With r2SCAN meta-GGA, we obtain for La2Pt8As (space group Amm2) an unscreened Drude plasma energy of 3.36 eV, a smallest principal Drude plasma energy ħω_p of 2.68 eV, an energy of the lowest-lying plasmon of 12.54 eV, a −Re(ε)/Im(ε) at a wavelength of 633 nm of 0.20, a solar absorptivity of the opaque material of 39 % and a visible light transmittance of a 10 nm film of 23 %.

Calculations on Sm2RuGe2 (samarium ruthenium germanide) (space group C2/m) with r2SCAN meta-GGA yield an unscreened Drude plasma energy of 2.03 eV, a smallest principal Drude plasma energy ħω_p of 1.79 eV, an energy of the lowest-lying plasmon of 15.80 eV, a solar absorptivity of the opaque material of 52 %, a visible light transmittance of a 10 nm film of 30 % and a hyperbolic window width of 0.00 eV.